Calculated properties

BLYP gives CuAl2Se3I (space group Cm) a computed largest spacing between adjacent energy levels near the Fermi level of 1.159 eV and a computed gap between the highest occupied and lowest unoccupied levels of 1.159 eV.
RS-DDH gives a tellurium-on-sulfur substitution (Te(S)) (site 4 of 4) in K4PdP2S8 (space group P-1) (substituted fraction x = 1/16) a computed largest spacing between adjacent energy levels near the Fermi level of 3.310 eV and a computed gap between the highest occupied and lowest unoccupied levels of 3.310 eV.
r2SCAN0 gives chalcopyrite copper indium diselenide (space group I-42d) a computed largest spacing between adjacent energy levels near the Fermi level of 1.574 eV and a computed gap between the highest occupied and lowest unoccupied levels of 1.574 eV. Experimentally, it has a band gap of 1.05 eV (chalcopyrite, p-type).
DFT-r2SCAN gives a barium-on-lanthanum substitution (Ba(La)) in LaScB2O6 (space group R-3) (substituted fraction x = 1/4) a computed largest spacing between adjacent energy levels near the Fermi level of 4.966 eV and a computed gap between the highest occupied and lowest unoccupied levels of 0.000 eV.
DFT-HSE06 predicts that an arsenic-on-sulfur substitution (As(S)) (site 1 of 3) in hexagonal gallium sesquisulfide (space group P6_1) (substituted fraction x = 1/18) has a computed largest spacing between adjacent energy levels near the Fermi level of 1.307 eV, a total spin moment ms of the cell of 1 Bohr magnetons and a maximum spin magnetic moment on a single atom of 0.386 Bohr magnetons. When undoped Ga2S3 (α) is measured, the optical gap is 3.42 eV (77 K).
DD-RSH-CAM gives AgBC4N4 (silver tetracyanoborate) (space group P-43m) a computed largest spacing between adjacent energy levels near the Fermi level of 9.172 eV and a computed gap between the highest occupied and lowest unoccupied levels of 9.172 eV.
optB88-vdW gives a potassium-on-strontium substitution (K(Sr)) (site 2 of 2) in alpha-strontium metasilicate (space group C2/c) (substituted fraction x = 1/6) a computed largest spacing between adjacent energy levels near the Fermi level of 4.704 eV and a computed gap between the highest occupied and lowest unoccupied levels of 0.000 eV.
evGW0@PBEsol gives a neutral thallium-on-potassium antisite defect (Tl(K)) (site 1 of 2) in K2TlAsCl6 (space group R3) (supercell of 30 atoms) a computed largest spacing between adjacent energy levels near the Fermi level of 3.642 eV and a computed gap between the highest occupied and lowest unoccupied levels of 3.642 eV.